Task: estimate the DFT-r2SCAN result for ZrSnTaSe4Te2 (space group Cm) (remark: doubtful: the cell and its end members may not have kept one structure).
Answer: mixing energy relative to Sn2TaSe4Te2 and Zr2TaSe4Te2 in the C2/m structure -4.039 meV atom⁻¹